Compound & Space group & System & Method & Atomic volume [Å³/atom] \\
\hline
orthorhombic TaNbGe₂Si₄ & Pmmm & at 2.5 GPa & DFT-PBEsol & 16 \\
rock-salt GeC & Fm-3m & - & GFN1-xTB (tight binding) & 11 \\